First-principles data

Q: What does DFT-PBEsol give for tetragonal O1 Se4 Sr5 (space group I4/mmm, tetragonal)?
A: The electron effective mass m* is 0.44 mₑ.

Task: estimate the DFT-PBE result for K2NiF4-type Sr₂SnO₄ (space group I4/mmm, tetragonal) (+2.4% (100) biaxial strain).
Answer: electron effective mass m* 0.33 mₑ